With r2SCAN meta-GGA, we obtain for LiCuIn2Se4 (I-4) a volume of 25 Å3/atom.